Simulation summary

According to MACE-MPA-0+D3(BJ) (machine-learned potential), AuBGeO4 (#82) has a K0 of 142 GPa.

According to DFT (PBEsol), scandium niobate (#88) has a me* of 1.77 m_e.